Simulation summary

Calculations on GaPd₄Ca₂Si₃ in P4̄m2, no. 115 with r2SCAN meta-GGA yield an interband ε2 (0.5 eV) of 79, an interband ε2 (0.75 eV) of 54, an interband ε2 (1 eV) of 32, an interband ε2 (1.25 eV) of 24, an interband ε2 (1.5 eV) of 16 and an interband ε2 (2 eV) of 13. Calculations on Ag₃LaCa in Cmcm, no. 63 with r2SCAN meta-GGA yield an interband ε2 (3 eV) of 4.3 and an interband ε2 (5 eV) of 4.7. With r2SCAN meta-GGA, we obtain for austenite (Fe) an interband ε2 (3 eV) of 13 and an interband ε2 (5 eV) of 5.0. With r2SCAN meta-GGA, we obtain for ScAg2In in Fm-3m an interband ε2 (3 eV) of 15 and an interband ε2 (5 eV) of 7.1. With r2SCAN+rVV10, we obtain for Ca2BiSb2 in P4/mbm an interband ε2 (3 eV) of 8.8 and an interband ε2 (5 eV) of 7.2. Calculations on Ga₂Pt₃Sb in Cmcm, no. 63 with r2SCAN meta-GGA yield an interband ε2 (0.5 eV) of 93, an interband ε2 (0.75 eV) of 56, an interband ε2 (1 eV) of 37, an interband ε2 (1.25 eV) of 26, an interband ε2 (1.5 eV) of 18 and an interband ε2 (2 eV) of 11. Calculations on SnInAu₂La in P4/nmm, no. 129 with r2SCAN meta-GGA yield an interband ε2 (0.5 eV) of 50, an interband ε2 (0.75 eV) of 34, an interband ε2 (1 eV) of 21, an interband ε2 (1.25 eV) of 16, an interband ε2 (1.5 eV) of 18 and an interband ε2 (2 eV) of 19. With r2SCAN meta-GGA, we obtain for Ga₆ScY in P6̄m2, no. 187 an interband ε2 (3 eV) of 20 and an interband ε2 (5 eV) of 8.8. With r2SCAN+rVV10, we obtain for IrSrBaGe in R3m, no. 160 an interband ε2 (3 eV) of 5.1 and an interband ε2 (5 eV) of 3.7. With r2SCAN meta-GGA, we obtain for PtNiTa in Ama2, no. 40 an interband ε2 (0.5 eV) of 6.9, an interband ε2 (0.75 eV) of 12, an interband ε2 (1 eV) of 14, an interband ε2 (1.25 eV) of 12, an interband ε2 (1.5 eV) of 17 and an interband ε2 (2 eV) of 21. Calculations on InCu in Cmcm, no. 63 with r2SCAN meta-GGA yield an interband ε2 (0.5 eV) of 117, an interband ε2 (0.75 eV) of 60, an interband ε2 (1 eV) of 29, an interband ε2 (1.25 eV) of 15, an interband ε2 (1.5 eV) of 9.0 and an interband ε2 (2 eV) of 18. With r2SCAN meta-GGA, we obtain for Sc3Al4 in Immm an interband ε2 (0.5 eV) of 40, an interband ε2 (0.75 eV) of 46, an interband ε2 (1 eV) of 28, an interband ε2 (1.25 eV) of 23, an interband ε2 (1.5 eV) of 20 and an interband ε2 (2 eV) of 19.